compound; case; theory; remark; ground-state intrinsic atomic orbital (IAO) charge on the carbon atom [e]
SiO2 on the polar faces of 4H-SiC (model 3); "C atom (bonded to 1 O at 1.48 Å and 3 Si at 1.89 to 1.91 Å; 3.2 Å from the defect's centre; 0.8 Å into the 4H-SiC from the interface at the C face (000-1) of 4H-SiC) at a C dangling bond (backed by three Si) with added F (charge 0; at the interface at the C face (000-1) of 4H-SiC) in a stack"; DFT-HSE06; one small model of the interface; -0.56
4H-SiC(0001)/Al2O3 interface structure; "C atom (bonded to 4 Si at 1.88 to 1.90 Å; 1.5 Å into the 4H-SiC from the interface at the Si face (0001) of 4H-SiC) in a stack"; DFT-HSE06; one small model of the interface; -1.10